First-principles data

## low-density amorphous InGaZnO<sub>4</sub> (5.24 g/cm³), O vacancy (charge +1; the missing O was bonded to 2 In and 1 Ga; nearest metals In at 1.9 Å, In at 2.0 Å, Ga at 2.1 Å, Ga at 2.9 Å and In at 3.5 Å)
r2SCAN results
remark: not checked against measurements; a learned potential made the glass; this form is never the stable one in HSE06
RMS field spread σ<sub>B</sub> of the whole In, Ga and H EPR hyperfine pattern about its center of gravity: 273.6 mT
square root of the second central moment of the full EPR spectrum due to In, Ga and H hyperfine interactions without the nucleus contributing most: 107.2 mT
fractional spin participation ratio in a supercell of approximately 170 atoms: 0.058